DFT results

| Crystal | Symmetry | System | Method | Remark | Result | experiment |
|---|---|---|---|---|---|---|
| Sc4AlN5 | R-3m | Si substituting for N (site 3 of 3), 1 in 20 | LDA | doubtful: it includes the strain energy of another functional's geometry | substitution energy 7.8 eV | - |
| ordered Al₁.₅In₀.₅O₃ | Pc, monoclinic | - | PBEsol | doubtful | hole mass (harmonic mean over directions) 2.551 m_e | - |
| B1 lead selenide | - | (110) surface, 13.1 Å thick layer | PBEsol | - | mean distance to the nearest neighbour 2.885 Å; distance between the film's outermost nuclei 10.78 Å; shortest distance between two atoms 2.864 Å | - |
| Ga₂AlAs₃ | P3m1, trigonal | - | PBE | - | calculated widest gap near the Fermi level 0.519 eV; calculated gap between filled and empty levels 0.519 eV | - |
| MgAl₃B₈ | Pmmm, orthorhombic | neutral Mg on the Al site (Mg_Al) (site 2 of 2), vs. pure elements, 48 atoms/cell | PBEsol | - | formation energy -0.4 eV | - |
| Cd₂HgSeTe₂ | Imm2, orthorhombic | - | PET-MAD-S 1.6+D3(BJ) (machine-learned potential) | - | volume 33 Å³ per atom | - |
| copper sulfate | Cmcm, orthorhombic | - | PBEsol | - | density 4.032 g/cm³; mean distance to the nearest neighbour 1.561 Å; lattice constant a 5.215 Å; lattice constant b 7.783 Å; lattice constant c 6.477 Å; mean distance from S to its 4 nearest neighbours 1.488 Å | CuSO4 (chalcocyanite, Pnma): density 3.902 g/cm³ (synthetic, from X-ray cell) |
| TiNiSi2 | Pmn21 | - | PBE | - | density of states within about 0.2 eV of the Fermi level 0.357 states/eV per atom | - |